Calculated properties

Y5Sb4S (#71) by r²SCAN+rVV10 → absorption of a small sphere in water (400 to 700 nm) 12 μm²/μm³, absorption of a small sphere in water (700 to 1350 nm) 5.3 μm²/μm³
SrAlB3O6F2 (P21/c) by r²SCAN → electron density of states mass 0.59 m_e, effective density of conduction states at 300 K 1.1e+19 per cm³, distance to the next conduction band 0.65 eV, hole mass 32 m_e, hole density of states mass 23 m_e, effective density of valence states at 300 K 2.8e+21 per cm³
PrCdTl (P63/mmc) by r²SCAN (remark: 4f moments left out) → log moment slope with log volume -2.70, hydrostatic bulk modulus 55.3 GPa
Ba2Pt4In3Ge (#115) by r²SCAN → field gradient Vzz (Ba) 2.03 ×10²¹ V/m², field gradient's asymmetry (Ba) 0.92, quadrupole coupling size (Ba) 11.6 MHz, highest NQR line (Ba) 6.57 MHz, field gradient Vzz (Ge) -3.01 ×10²¹ V/m², field gradient's asymmetry (Ge) 0.00
C16H12N2S (#2) by HSE06 → theoretical least direct gap 3.84 eV, theoretical band gap with spin-orbit coupling 3.82 eV
Na3PmBi2Te6 (#12) by r²SCAN+rVV10 → formation energy -0.95 eV/atom
RbLi2VSe4 (I-42m) by r²SCAN+rVV10 → hole mass (in the ab plane) 1.7 m_e, hole mass (along c) 1.1 m_e
Ba2In6Sn3 (#189) by r²SCAN → formation energy -0.33 eV/atom
ScGaAl6 (Cmmm) by r²SCAN → quadrupole coupling size (Ga) 19.5 MHz, highest NQR line (Ga) 9.79 MHz
RbH2Cl (#59) by r²SCAN+rVV10 → electrons per atom (filled shells, Rb 4p) 6.0, band centre from the valence band top (filled shells, Rb 4p) -8.43 eV, electrons per atom (filled shells, H 1s) 1.0, band centre from the valence band top (filled shells, H 1s) -4.71 eV, electrons per atom (filled shells, Cl 3p) 5.8, band centre from the valence band top (filled shells, Cl 3p) -0.30 eV
K4LaAc3Te8 (R-3m) by r²SCAN+rVV10 → field gradient Vzz (La) 1.46 ×10²¹ V/m², field gradient's asymmetry (La) 0.00, quadrupole coupling size (La) 7.29 MHz, highest NQR line (La) 1.56 MHz, field gradient Vzz (Ac) 4.66 ×10²¹ V/m², field gradient's asymmetry (Ac) 0.26
HfP2S6 (#43) by r²SCAN+rVV10 shifted to the HSE06 gap → refractive index at long wavelengths 2.30, electronic permittivity 5.27, refractive index at 589 nm 2.43, birefringence at long wavelengths 0.199, birefringence at 589 nm 0.248, Abbe number 12
Ca4Rh4Si3 (#15) by r²SCAN → plasma frequency 2.22 eV, rms Fermi velocity 2.74 ×10⁵ m/s, resistivity times mean free path 30.2 ×10⁻¹⁶ Ω m², lowest plasma frequency 1.75 eV, highest plasma frequency 2.84 eV, resistivity times mean free path along best axis 21.7 ×10⁻¹⁶ Ω m²
CuTa2Se5 (#63) by r²SCAN+rVV10 → resistivity times mean free path along worst axis 569 ×10⁻¹⁶ Ω m²
TaVAl2 (I4/mmm) by r²SCAN → states at Fermi level with spin-orbit coupling 0.45 per eV per atom, cohesive energy with spin-orbit coupling 5.10 eV/atom
C6H16Cl2N2Pd (#9) by r²SCAN+rVV10 → electrons per atom (filled shells, N 2p) 3.2, band centre from the valence band top (filled shells, N 2p) -5.23 eV, electrons per atom (filled shells, H 1s) 0.7, band centre from the valence band top (filled shells, H 1s) -5.27 eV, electrons per atom (filled shells, Pd 4d) 8.8, band centre from the valence band top (filled shells, Pd 4d) -1.27 eV